| Formula | Symmetry | System | Functional | Remark | Result |
|---|---|---|---|---|---|
| johachidolite (CaAlB3O7) | - | neutral Ca vacancy (V_Ca), 48-atom cell, from the pure elements | BEEF-vdW | doubtful: it includes the strain energy of another functional's geometry | formation energy E_f 10.33 eV |
| EuGa(001) | C2/m | 10.5 Å film | DFT-HSE06 | - | density of states N(E) averaged over approximately EF ± 0.2 eV 0.498 states/eV per atom; spin polarization ratio near the Fermi energy -10.96 %; maximum spin magnetic moment on a single atom 7.022 μB |
| BiSF | Pnma | neutral F vacancy (V_F), 24-atom cell, from the pure elements | SevenNet-l3i5+D3(BJ) (machine-learned potential) | - | formation energy E_f 3.77 eV |
| SrCu3O4 | Pm-3n | Cu-site Sb (Sb_Cu), 1 in 12 | DFT-HSE06 | - | energy of substitution -0.96 eV |
| BaSrRh2Co2Sn4 | Imma | - | BEEF-vdW | - | calculated energy gap 0.00 eV |
| Sr6Rh2Ag | P-31m | (10-10) surface, 12.7 Å film | DFT-PBEsol | - | E_vac − EF 2.38 eV |
| CuHgInTe3 | Cm | (010) surface, 8.9 Å film | DFT-r2SCAN | - | mean nearest-neighbor separation 2.634 Å; slab thickness between the outermost nuclei 7.234 Å; minimum atomic pair distance r_min 2.518 Å |
| MgGa2Te4 | I-42m | (101) surface, 16.1 Å film | DFT-HSE06 | - | calculated energy gap 1.74 eV |
| Si2CGe | Pm | neutral Si vacancy (site 8 of 8), 32-atom cell, from the pure elements | DFT-r2SCAN | doubtful | formation energy E_f 1.62 eV |
| SrAuBi2 | P4/nmm | - | DFT-PBEsol | - | lowest ω_opt(Γ) (< 0 if imaginary) 19.11 1/cm |
| V3PO7(11-20) | R3m | 12.0 Å film | DFT-r2SCAN | - | magnetization M 0.55 Bohr magnetons per atom |
| Sr2CuP2O8 | C2/m | P-site As (As_P), 1 in 4 | DFT-PBEsol | not the ground state; doubtful | calculated largest Eg near the Fermi energy 2.053 eV; calculated gap between the highest occupied and lowest unoccupied levels 0.404 eV |
| YGaAl2N4 | Pm | Ga-site Zn (Zn_Ga), 1 in 4 | DFT-r2SCAN | - | M_tot per cell 1 μB; maximum spin magnetic moment on a single atom 0.207 μB |
| NbCuAl2 | P4/mmm | neutral N interstitial, 32-atom cell, from the pure elements | WC | doubtful: it includes the strain energy of another functional's geometry | formation energy E_f -0.37 eV |
| LaScIn | P4/nmm | In-site Zn (Zn_In), 1 in 8 | SOGGA | - | density of states N(E) averaged over approximately EF ± 0.4 eV 1.209 states/eV per atom |
| V5Pd7(110) | C2/m | 10.3 Å film | DFT-r2SCAN | - | mean nearest-neighbor separation 2.492 Å; slab thickness between the outermost nuclei 9.361 Å; minimum atomic pair distance r_min 2.311 Å |
| Pb6SSe2Te3 | P3m1 | Pb-site In (In_Pb) (site 1 of 6), 1 in 18 | DFT-HSE06 | - | calculated largest Eg near the Fermi energy 0.287 eV; calculated gap between the highest occupied and lowest unoccupied levels 0.225 eV; M_tot per cell 1 μB; maximum spin magnetic moment on a single atom 0.268 μB |
| Hf3GaC | Cmcm | Mn substituting for Hf (14-fold site), 5.56% Mn | DFT-r2SCAN | - | density of states N(E) averaged over approximately EF ± 0.4 eV 0.501 states/eV per atom; spin polarization ratio near the Fermi energy 1.38 %; M_tot per cell 2.988 μB; maximum spin magnetic moment on a single atom 3.453 μB |
| Sc2Se3 | Fddd | (001) surface, 22.8 Å film | N12 | - | ionization energy 4.90 eV |
| Mn3Ge | I4/mmm | neutral Ge vacancy, 32-atom cell, Mn-rich | BLYP | doubtful: it includes the strain energy of another functional's geometry | formation energy E_f 1.53 eV |
| Co2SnGe | P21/c | - | HISS | - | density of states N(E) averaged over approximately EF ± 0.4 eV 0.398 states/eV per atom |
| Be6Cd2Zn4Te11Br | Cm | close pair | DFT-HSE06 | doubtful | M_tot per cell 0.000 μB |
| SrLaAgSTe2 | Cmcm | - | DFT-HSE06 | - | calculated largest Eg near the Fermi energy 1.596 eV; calculated gap between the highest occupied and lowest unoccupied levels 1.596 eV |
| CaMg5P4 | P-3m1 | (11-20) surface, 8.4 Å film | DFT-PBEsol | - | surface energy σ 0.97 J/m² |
| Al2NP | Pmn2_1 | - | DFT-HSE06 | - | calculated energy gap 1.06 eV |
| FeCoSn4 | I422 | neutral Sn vacancy (V_Sn), 24-atom cell | DFT-r2SCAN | - | density of states N(E) averaged over approximately EF ± 0.4 eV 0.560 states/eV per atom; spin polarization ratio near the Fermi energy -32.88 %; maximum spin magnetic moment on a single atom 2.663 μB |
| BiRhO3(001) | Pnma | 5.3 Å film | MACE-MPA-0 (machine-learned potential) | - | surface energy σ 0.72 J/m² |
| L12 Pd3Sn | Pm-3m | Sn-site Zn (Zn_Sn), 1 in 8 | DFT-PBEsol | doubtful | energy of substitution 0.96 eV |
| Au2Al(001) | I4_1/amd | 5.7 Å film | DFT-r2SCAN | - | E_vac − EF 4.82 eV |
| BeInAlSe4 | I-4 | neutral Al-on-In antisite, 56-atom cell, from the pure elements | DFT-r2SCAN | - | formation energy E_f -0.71 eV |
| Rb2Se5 | C2/m | - | DFT-r2SCAN | - | E_form -0.70 eV atom⁻¹ |
| Fe4Co(0001) | P-3m1 | 19.2 Å film | PBEsol+DMFT | - | largest lasting magnetic moment of any d shell in the paramagnetic regime 0.801 μB; maximum short-time (τ = 0) d-shell moment 2.049 μB; quasiparticle mass renormalization 1.703 |